- tetragonal Ho2Ni2Sn (#127): r²SCAN electrons per atom (filled shells, Ho 5d) 2.3, band centre from the Fermi level (filled shells, Ho 5d) -2.42 eV, electrons per atom (filled shells, Ni 3d) 8.9, band centre from the Fermi level (filled shells, Ni 3d) -1.79 eV, electrons per atom (filled shells, Sn 5s) 1.3, band centre from the Fermi level (filled shells, Sn 5s) -7.89 eV
- orthorhombic SrTeS3 (#33): r²SCAN+rVV10 shear modulus 14.2 GPa, Young's modulus 37.2 GPa, Poisson ratio 0.31, density 3.88 g/cm³, hydrostatic bulk modulus 31.7 GPa, universal anisotropy index 0.60
- tetragonal RaVSi2O7 (#139): r²SCAN+U electron mass (in the ab plane) 25 m_e, electron mass (along c) 18 m_e
- hexagonal Nd3MnAlS7 (#173): r²SCAN shifted to the HSE06 gap (remark: 4f levels left out) onset of direct absorption at 1 per μm 2.99 eV, calculated onset above band gap 0.11 eV, onset of direct absorption at 10 per μm 3.42 eV, direct absorption at 589 nm 0.00 per μm, efficiency of an ideal solar cell 0.5 μm thick by direct absorption 4.5 %